{"formula": "fluorite-type cobalt disilicide", "case": "(111) facet, 12.3-Å-thick slab", "xc": "DFT (PBEsol)", "nearest-neighbor distance averaged over all atoms [angstrom]": 2.281, "vertical distance between the film's topmost and bottommost nuclei [angstrom]": 10.48, "minimum interatomic distance [angstrom]": 2.268}
{"formula": "monoclinic MoSeTe", "sg": "No. 6", "case": "free-standing 2D crystal, 2-layer stack", "xc": "PBE+D3(BJ)", "nearest-neighbor distance averaged over all atoms [angstrom]": 2.605, "thickness between the outermost atoms [angstrom]": 23.65, "average interlayer spacing [angstrom]": 13.25}
{"formula": "trigonal Ga2TeSe", "sg": "No. 156", "case": "free-standing 2D crystal, 3-layer stack", "xc": "PBE+D3(BJ)", "nearest-neighbor distance averaged over all atoms [angstrom]": 2.518, "thickness between the outermost atoms [angstrom]": 21.14, "average interlayer spacing [angstrom]": 8.116}
{"formula": "4H-tin disulfide", "sg": "No. 186", "case": "free-standing 2D crystal, 1-layer slab", "xc": "r²SCAN+D3(BJ)", "nearest-neighbor distance averaged over all atoms [angstrom]": 2.570, "thickness between the outermost atoms [angstrom]": 2.931, "a [angstrom]": 3.656}
{"formula": "rhombohedral In2GaAlO6", "sg": "No. 148", "case": "(11-20) facet, 5.3-Å-thick slab", "xc": "DFT (PBEsol)", "nearest-neighbor distance averaged over all atoms [angstrom]": 1.911, "vertical distance between the film's topmost and bottommost nuclei [angstrom]": 4.528, "minimum interatomic distance [angstrom]": 1.816}
{"formula": "HfZr", "case": "thin (11-20)-oriented layer, thickness ~8 Å, Al replacing the outermost Hf atoms", "xc": "DFT (PBEsol)", "nearest-neighbor distance averaged over all atoms [angstrom]": 2.990, "thickness between the outermost atoms [angstrom]": 6.106, "nearest-neighbor distance between a substituted site and the rest of the film [angstrom]": 2.913}
{"formula": "nickel oxide", "case": "thin (001)-oriented layer, thickness ~10 Å, Cu replacing the outermost Ni atoms", "xc": "DFT (PBEsol)", "nearest-neighbor distance averaged over all atoms [angstrom]": 1.977, "thickness between the outermost atoms [angstrom]": 8.630, "nearest-neighbor distance between a substituted site and the rest of the film [angstrom]": 2.056}
{"formula": "M'-yttrium tantalate", "sg": "No. 13", "case": "(010) facet, 16.3-Å-thick slab", "xc": "DFT (PBEsol)", "nearest-neighbor distance averaged over all atoms [angstrom]": 1.966, "vertical distance between the film's topmost and bottommost nuclei [angstrom]": 15.43, "minimum interatomic distance [angstrom]": 1.845}
{"formula": "monoclinic Sc3InN4", "sg": "No. 12", "case": "(010) facet, 8.1-Å-thick slab", "xc": "DFT (PBE)", "nearest-neighbor distance averaged over all atoms [angstrom]": 2.152, "vertical distance between the film's topmost and bottommost nuclei [angstrom]": 6.509, "minimum interatomic distance [angstrom]": 2.047}
{"formula": "B2 rubidium bromide", "case": "(110) facet, 8.6-Å-thick slab", "xc": "DFT (PBEsol)", "nearest-neighbor distance averaged over all atoms [angstrom]": 3.494, "vertical distance between the film's topmost and bottommost nuclei [angstrom]": 5.741, "minimum interatomic distance [angstrom]": 3.470}
{"formula": "ramsdellite manganese dioxide", "case": "(100) facet, 9.0-Å-thick slab", "xc": "DFT-LDA", "remark": "not the ground state", "nearest-neighbor distance averaged over all atoms [angstrom]": 1.813, "vertical distance between the film's topmost and bottommost nuclei [angstrom]": 8.380, "minimum interatomic distance [angstrom]": 1.784}
{"formula": "TaWSi4", "case": "(010) film, about 8 Å thick ({001} on the underlying tetragonal axes), with As for the outermost Si", "xc": "DFT (PBEsol)", "nearest-neighbor distance averaged over all atoms [angstrom]": 2.606, "thickness between the outermost atoms [angstrom]": 6.849, "nearest-neighbor distance between a substituted site and the rest of the film [angstrom]": 2.646}
{"formula": "NiZn", "case": "(110) film, about 8 Å thick, with Fe for the outermost Zn", "xc": "DFT (PBE)", "nearest-neighbor distance averaged over all atoms [angstrom]": 2.469, "thickness between the outermost atoms [angstrom]": 5.809, "nearest-neighbor distance between a substituted site and the rest of the film [angstrom]": 2.476}
{"formula": "trigonal GaAlN2", "sg": "No. 156", "case": "(11-20) facet, 4.7-Å-thick slab", "xc": "DFT (PBEsol)", "nearest-neighbor distance averaged over all atoms [angstrom]": 1.843, "vertical distance between the film's topmost and bottommost nuclei [angstrom]": 3.240, "minimum interatomic distance [angstrom]": 1.801}
{"formula": "rhombohedral GST124", "sg": "No. 166", "case": "(10-11) facet, 3.8-Å-thick slab", "xc": "DFT (PBEsol)", "nearest-neighbor distance averaged over all atoms [angstrom]": 2.880, "vertical distance between the film's topmost and bottommost nuclei [angstrom]": 3.887, "minimum interatomic distance [angstrom]": 2.839}
{"formula": "CoTi", "case": "(110) film, about 8 Å thick, with Al for the outermost Ti", "xc": "DFT (PBE)", "nearest-neighbor distance averaged over all atoms [angstrom]": 2.473, "thickness between the outermost atoms [angstrom]": 6.181, "nearest-neighbor distance between a substituted site and the rest of the film [angstrom]": 2.575}
{"formula": "rhombohedral In2CS", "sg": "No. 160", "case": "(11-20) facet, 3.8-Å-thick slab", "xc": "DFT (PBEsol)", "nearest-neighbor distance averaged over all atoms [angstrom]": 2.203, "vertical distance between the film's topmost and bottommost nuclei [angstrom]": 2.191, "minimum interatomic distance [angstrom]": 2.110}
{"formula": "ZrW2TiC4", "sg": "C2/m", "case": "(010) surface, 6.2 Å film", "xc": "DFT (PBE)", "nearest-neighbor distance averaged over all atoms [angstrom]": 2.074, "vertical distance between the film's topmost and bottommost nuclei [angstrom]": 4.754, "minimum interatomic distance [angstrom]": 1.979}
{"formula": "silica", "case": "thin (001)-oriented layer, thickness ~9 Å, S replacing the outermost O atoms", "xc": "DFT-LDA", "nearest-neighbor distance averaged over all atoms [angstrom]": 1.655, "thickness between the outermost atoms [angstrom]": 8.844, "nearest-neighbor distance between a substituted site and the rest of the film [angstrom]": 1.934}
{"formula": "MgZnO2", "case": "thin (110)-oriented layer, thickness ≈ 8 Å, indexed as {100} in the underlying cubic cell, Fe substituted for the outermost Zn", "xc": "DFT (PBEsol)", "nearest-neighbor distance averaged over all atoms [angstrom]": 2.112, "thickness between the outermost atoms [angstrom]": 6.487, "nearest-neighbor distance between a substituted site and the rest of the film [angstrom]": 2.118}
{"formula": "tetragonal CdZn4Se5", "sg": "No. 119", "case": "(100) facet, 4.1-Å-thick slab", "xc": "DFT (PBE)", "nearest-neighbor distance averaged over all atoms [angstrom]": 2.422, "vertical distance between the film's topmost and bottommost nuclei [angstrom]": 2.600, "minimum interatomic distance [angstrom]": 2.396}
{"formula": "MnP-type palladium monosilicide", "case": "(100) facet, 11.1-Å-thick slab", "xc": "DFT (PBEsol)", "nearest-neighbor distance averaged over all atoms [angstrom]": 2.407, "vertical distance between the film's topmost and bottommost nuclei [angstrom]": 10.01, "minimum interatomic distance [angstrom]": 2.361}
{"formula": "tetragonal Si2CO2", "sg": "No. 119", "case": "free-standing 2D crystal, 2-layer stack", "xc": "PBE+D3(BJ)", "nearest-neighbor distance averaged over all atoms [angstrom]": 1.716, "thickness between the outermost atoms [angstrom]": 10.10, "average interlayer spacing [angstrom]": 6.240}
{"formula": "α-iron", "case": "(001) facet, 11.3-Å-thick slab", "xc": "DFT (PBE)", "nearest-neighbor distance averaged over all atoms [angstrom]": 2.448, "vertical distance between the film's topmost and bottommost nuclei [angstrom]": 9.983, "minimum interatomic distance [angstrom]": 2.439}
{"formula": "rhombohedral Pd2Cu3", "sg": "No. 166", "case": "(10-11) facet, 7.0-Å-thick slab", "xc": "DFT (PBE)", "nearest-neighbor distance averaged over all atoms [angstrom]": 2.520, "vertical distance between the film's topmost and bottommost nuclei [angstrom]": 5.825, "minimum interatomic distance [angstrom]": 2.474}
{"formula": "monoclinic TiPdSi2", "sg": "No. 11", "case": "(010) facet, 5.3-Å-thick slab", "xc": "DFT (PBEsol)", "nearest-neighbor distance averaged over all atoms [angstrom]": 2.431, "vertical distance between the film's topmost and bottommost nuclei [angstrom]": 4.101, "minimum interatomic distance [angstrom]": 2.331}
{"formula": "rhombohedral InAlSb2", "sg": "No. 160", "case": "(11-20) facet, 6.7-Å-thick slab", "xc": "DFT (PBEsol)", "nearest-neighbor distance averaged over all atoms [angstrom]": 2.707, "vertical distance between the film's topmost and bottommost nuclei [angstrom]": 5.186, "minimum interatomic distance [angstrom]": 2.657}
{"formula": "hexagonal ZrMoN2", "sg": "No. 187", "case": "(11-20) facet, 7.5-Å-thick slab", "xc": "DFT (PBE)", "nearest-neighbor distance averaged over all atoms [angstrom]": 2.110, "vertical distance between the film's topmost and bottommost nuclei [angstrom]": 6.153, "minimum interatomic distance [angstrom]": 2.024}
{"formula": "Y2Re2AlSb", "sg": "Amm2", "case": "(010) surface, 8.4 Å film", "xc": "DFT (PBEsol)", "nearest-neighbor distance averaged over all atoms [angstrom]": 2.673, "vertical distance between the film's topmost and bottommost nuclei [angstrom]": 6.720, "minimum interatomic distance [angstrom]": 2.371}
{"formula": "CV2", "sg": "Pbcn", "case": "(010) surface, 11.4 Å film", "xc": "DFT (PBEsol)", "nearest-neighbor distance averaged over all atoms [angstrom]": 1.965, "vertical distance between the film's topmost and bottommost nuclei [angstrom]": 9.803, "minimum interatomic distance [angstrom]": 1.917}
{"formula": "tetragonal LaSi2TaO8", "sg": "No. 119", "case": "(100) facet, 6.9-Å-thick slab", "xc": "DFT (PBEsol)", "nearest-neighbor distance averaged over all atoms [angstrom]": 1.730, "vertical distance between the film's topmost and bottommost nuclei [angstrom]": 6.021, "minimum interatomic distance [angstrom]": 1.579}
{"formula": "trigonal PtSSe", "sg": "No. 164", "case": "free-standing 2D crystal, 1-layer slab", "xc": "PBE+D3(BJ)", "nearest-neighbor distance averaged over all atoms [angstrom]": 2.442, "thickness between the outermost atoms [angstrom]": 2.573, "a [angstrom]": 3.619}